| formula | case | theory | remark | result |
|---|---|---|---|---|
| H-terminated Si(110) (one H per surface Si atom) | etch step (*Si)(*SiH)SiF2 + HF(g) + H2O(g) → (*Si)SiF3 + *SiH2 + H2O(g) (HF breaking the Si-Si chain bond, with H2O as the proton's relay; once the site has reacted with 1 HF), 1.25 nm² surface cell | HSE06-D3(BJ)//r2SCAN+rVV10 with a ωB97M-V cluster correction | r2SCAN+rVV10 missed its lab check on barriers; a lower path may exist | activation energy E$_{a}$ with respect to the adsorbed reactant state 1.58 eV; transition-state energy relative to the separated reactants 0.84 eV; reverse barrier from the adsorbed products 1.75 eV |
| amorphous SiO$_{2}$ with 4.1×10¹⁴ OH/cm² | reaction W(CO)6 → W(CO)5* + CO, 1.45 nm² supercell | rev-vdW-DF2//r2SCAN+rVV10 | r2SCAN+rVV10 missed its lab check on barriers; one patch of a glass that a learned potential made; the slab has a lower form | reaction barrier from the adsorbed state 1.36 eV; transition-state energy relative to the separated reactants 0.71 eV |